Calculated properties

| crystal | case | method | remark | result |
|---|---|---|---|---|
| N(CH3)2(ads) on Al3Ti(110) with Al termination | - | optB88-vdW//rev-vdW-DF2 | the same calculation in rev-vdW-DF2 missed its lab check | formation energy (against CH4(g), NH3(g) and H2(g)) 0.66 eV |
| Cl occupying the oxygen site in underdense a-InGaZnO4 (ρ = 4.75 g cm⁻³) | at an O site originally bonded to Ga at 1.88 Å, In at 2.10 Å, In at 2.22 Å, Zn at 2.48 Å, Fermi level at the conduction band minimum, against ½Cl2 and ½O2 | HSE06 | a learned potential made the glass; not checked against measurements; one site in one model; may include the glass's own relaxation; includes a lasting rearrangement of the glass | formation energy (charge -1) 1.94 eV |